formula; system; functional; remark; nuclear quadrupole interaction constant C_Q(¹¹⁵In) [MHz]
reduced-density amorphous InGaZnO4 (ρ = 5.53 g cm⁻³); "In atom (bonded to 7 O; to 6 O without the defect; 3.11 Å from the defect) at interstitial H (charge +1; as a hydroxyl; nearest metals Zn at 2.5 Å, In at 2.6 Å, In at 2.6 Å, In at 2.7 Å and Ga at 2.9 Å)"; LAK on r2SCAN geometries; "such values missed their lab check, which had only other elements; a learned potential made the glass"; 215